First-principles data

When a loss peak (mostly the scissor of NH2 bonded to Si; the lower in wavenumber of 2 such) in the infrared difference spectrum (after less before, reacting groups only, field normal to the surface, 20 cm-1 line width) of the step N-H* + Hf(NEtMe)4 → N-Hf(NEtMe)3* + HNEtMe on α-cristobalite SiO2(101) with 4.9 NH2 per nm² (1.6 nm² cell) is calculated with r2SCAN+rVV10 (remark: not checked against measurements; one of several forms of this termination; the product may have lower forms), the IR band strength lost per cell, taken as that of one line with the same peak amplitude is 53 km/mol. When a surface Al atom (bonded to 3 O, and to F of the adsorbate; 0.7 Å above the adsorbate-free surface's top heavy atom) beside reacted CF2 (split into CF (on Al and O) and F (on Al)) on clean α-Al2O3(0001) (0.73 nm⁻² coverage) is calculated with PBEsol ΔSCF on r2SCAN+rVV10 geometries (remark: its lab check passed, but had no case like this; other products may be lower), the Al 2p3/2 chemical shift referenced to the substrate's own Al 2p3/2 line is 0.43 eV.